wurtzite GaN in P63mc, Ag on Ga's site, charge 0, spin 1, about Cs symmetry, nucleus: Ga with 4 N at 1.92 to 1.96 Å, 3.86 Å from the atom with the most spin, mean of 2 alike by r2SCAN on HSE06 geometries -> quadrupole coupling eQVzz/h of ⁶⁹Ga 5.45 MHz, net spin on the atom (in its Voronoi cell) 0.003 electrons
beta-gallia, nitrogen substituting for oxygen complexed with lithium substituting for gallium, charge +2, spin 1/2, on the Ga site with 4 O at a mean 1.84 Å and the O site with 3 Ga at a mean 1.87 Å, about C1 symmetry, nucleus: Ga with 6 O at 1.91 to 2.17 Å, 3.03 Å from the atom with the most spin by PBEsol on HSE06 geometries -> quadrupole coupling eQVzz/h of ⁶⁹Ga -14.9 MHz, net spin on the atom (in its Voronoi cell) 0.011 electrons